When a Ge vacancy near the interface of Al2O3 on Ge(001) (3.3 Å into the Ge from interface 1, the upper (001) face of Ge against Al2O3, at a site bonded to 4 Ge) is calculated with HSE (remark: one site in one model; one charge is only metastable; not converged with the cell's size; this method missed its lab check), the vertical level above valence band of Ge (charge -2 to -3) is 0.83 eV, the relaxation energy after the vertical transition (charge -2 to -3) is 0.11 eV, the vertical level above valence band of Ge (charge -3 to -2) is 0.61 eV, the relaxation energy after the vertical transition (charge -3 to -2) is 0.11 eV and the mass-weighted displacement ΔQ between the charge states (-2/-3) is 2.7 amu^½ Å.

We ran HSE on a near-interface Ge vacancy in GeO₂/Ge(001) (0.9 Å into the Ge from interface 1, at a site bonded to 2 Ge + 2 O) (remark: one site in one model; a metastable level; includes a wider rearrangement of the stack; the carrier is trapped on other atoms nearby; not converged with the cell's size; this method missed its lab check) and found that its vertical level above valence band of Ge (charge -2 to -1) is -0.05 eV, its relaxation energy after the vertical transition (charge -2 to -1) is 0.39 eV and its mass-weighted displacement ΔQ between the charge states (-1/-2) is 4.9 amu^½ Å.

When interstitial H near the interface of pseudomorphic Ge on Si(001) (0.0 Å into the Si from interface 1, bonded to 1 Ge + 1 Si at charge +1, bonded to 1 Si at charge -1) is calculated with HSE (remark: one site in one model; a metastable level; this method missed its lab check), the vertical level above valence band of Ge (charge +1 to 0) is 0.16 eV, the relaxation energy after the vertical transition (charge +1 to 0) is 0.03 eV, the vertical level above valence band of Ge (charge 0 to +1) is 0.09 eV, the relaxation energy after the vertical transition (charge 0 to +1) is 0.04 eV and the mass-weighted displacement ΔQ between the charge states (+1/0) is 0.9 amu^½ Å.

When H interstitial near the Ge(001) interface with HfO₂ (7.0 Å from interface 1 into the Ge, upper Ge(001)–HfO₂ interface, q = +1: bonded to 2 Ge, q = -1: bonded to 1 Ge) is calculated with HSE (remark: one site in one model; a metastable level; this method missed its lab check; includes rebonding), the vertical level above valence band of Ge (charge -1 to 0) is -0.19 eV, the relaxation energy after the vertical transition (charge -1 to 0) is 0.36 eV and the mass-weighted displacement ΔQ between the charge states (0/-1) is 9.0 amu^½ Å.